DFT results

* C15H20N2O2 (space group C2): r2SCAN+rVV10 formation energy -0.18 eV/atom
* BiPd4Sb12 (space group Im-3, #204): r2SCAN+rVV10 formation energy -0.18 eV/atom
* SnAu5Sr6 (space group Immm, #71): r2SCAN formation energy -0.75 eV/atom
* SnAl3V12 (space group Pmmm, #47): r2SCAN formation energy -0.16 eV/atom
* Ti3UBa4O12 (space group I4/mmm, #139): r2SCAN+U formation energy -3.39 eV/atom
* PuLiKBr5 (space group C2/c, #15): r2SCAN+rVV10 formation energy -1.86 eV/atom
* InAg4Mg3 (space group R-3m, #166): r2SCAN formation energy -0.19 eV/atom
* Au3PdLa2Ge4 (space group P-4m2, #115): r2SCAN formation energy -0.70 eV/atom
* CuAg2CeCl8 (space group P-1, #2): r2SCAN+rVV10 formation energy -1.35 eV/atom
* UCrBaO6 (space group C2, #5): r2SCAN+U formation energy -2.88 eV/atom
* TaCaBa2O6 (space group C2/m, #12): r2SCAN formation energy -3.06 eV/atom
* Ca2MgZn2 (space group C2/c): r2SCAN formation energy -0.23 eV/atom
* C11H8IN3O (space group P-1, #2): r2SCAN+rVV10 formation energy -0.04 eV/atom
* AuAg2Sb (space group P4/mmm, #123): r2SCAN formation energy 0.04 eV/atom
* LuZn2 (space group Imma): r2SCAN formation energy -0.42 eV/atom
* Cu3Ti-type SnCu3: r2SCAN formation energy 0.03 eV/atom; vs expt.: formation enthalpy = -32.8 kJ/mol (orthorhombic Cu3Ti type)
* Ba3WO6 (space group P1): r2SCAN formation energy -2.94 eV/atom
* Ba4TeSeAt2 (space group P2/m, #10): r2SCAN+rVV10 formation energy -1.83 eV/atom
* vanadinite (V3Pb5O12Cl): r2SCAN formation energy -2.06 eV/atom
* Pd2RhLa2 (space group Amm2, #38): r2SCAN formation energy -0.78 eV/atom
* In5CuPtBa (space group Imm2, #44): r2SCAN formation energy -0.48 eV/atom
* Bi2AgRh2Mg5 (space group P4/mbm, #127): r2SCAN formation energy -0.20 eV/atom
* LiBiSn2Se4 (space group P2/m): r2SCAN+rVV10 formation energy -0.61 eV/atom
* Cs2SrV2O7 (space group C2/c): r2SCAN formation energy -2.74 eV/atom